First-principles data

GGA-PBEsol run on GdPdSb (P63mc), (10-10) surface, 3.9 Å film finished: theoretical electronic band gap = 0.00 eV
HSE run on VZrCN (11-20) surface (R-3m, No. 166), slab thickness = 6.2 Å finished: theoretical electronic band gap = 0.00 eV
HSE run on TaNb2Mo13 (P4/mmm) finished: theoretical electronic band gap = 0.00 eV
HSE run on NaHgPS4 (100) surface (I-4, No. 82), slab thickness = 12.7 Å (remark: doubtful: the cells may differ in a second way, such as a distortion that only some of them made, so their differences needn't come from the stated change) finished: theoretical electronic band gap = 3.37 eV
HSEsol run on CaSiN2 (I-42d, No. 122) finished: theoretical electronic band gap = 5.33 eV; vs lab value: CaSiN2 (orthorhombic, Pbca): optical gap 4.16 eV (approximate value, diffuse reflection spectrum)
r²SCAN run on MgZrSb (P4/nmm) finished: theoretical electronic band gap = 0.00 eV
r²SCAN run on hexagonal-diamond Ge (P6_3/mmc, No. 194) (remark: doubtful: the gap is so narrow that the bands may be crossed or inverted) finished: theoretical electronic band gap = 0.07 eV
SCAN+rVV10 run on CsRb4Br5 (Immm), (001) surface, 12.2 Å film finished: theoretical electronic band gap = 4.29 eV
r²SCAN run on Ba6IrO2 (010) surface (C2/m, No. 12), slab thickness = 4.4 Å finished: theoretical electronic band gap = 0.00 eV
r2SCAN+SOC run on YAgAl (P-62m), (10-10) surface, 12.4 Å film finished: theoretical electronic band gap = 0.00 eV
GGA-PBEsol run on V3Se3S (Cm) (remark: doubtful: it relaxed to a cell whose proportions differ from the given one's by over 8%) finished: theoretical electronic band gap = 0.00 eV
HSEsol+SOC run on InGa3PAs3 (11-20) surface (R3m, No. 160), slab thickness = 8.1 Å finished: theoretical electronic band gap = 1.66 eV
HSE run on HfZr3Sb2P2 (Cm) finished: theoretical electronic band gap = 0.00 eV
HSE run on NdAlSi2 (P-3m1, No. 164) finished: theoretical electronic band gap = 0.00 eV
GGA-PBEsol run on Zr6AlGaSe2 (Amm2) finished: theoretical electronic band gap = 0.00 eV
GGA-PBEsol run on BaPdAg2 (R-3m), (11-20) surface, 9.3 Å film finished: theoretical electronic band gap = 0.00 eV
HSE run on Pd3Se2 (100) surface (Cmcm, No. 63), slab thickness = 5.4 Å finished: theoretical electronic band gap = 0.00 eV
HSE12 run on Cd2Si2Sb3As (C2, No. 5) finished: theoretical electronic band gap = 1.14 eV
HSE run on TiCoGe (Pnma, No. 62) finished: theoretical electronic band gap = 0.00 eV
GGA-PBEsol run on Ti6Cu4In5Pb (Amm2, No. 38) finished: theoretical electronic band gap = 0.00 eV
HSE run on YNi2CuGa4 (R-3m), (11-20) surface, 6.1 Å film finished: theoretical electronic band gap = 0.00 eV
HSE run on GdZnPO (11-20) surface (R-3m, No. 166), slab thickness = 7.8 Å finished: theoretical electronic band gap = 2.07 eV
r2SCAN+D4 run on Cd4SSe2Te (I-42m) finished: theoretical electronic band gap = 1.09 eV
GGA-PBEsol run on Cr4Al, (110) surface slab, ~9 Å slab cut parallel to {310} of the cubic parent structure, with Mn occupying the outermost Cr sites (remark: doubtful) finished: theoretical electronic band gap = 0.00 eV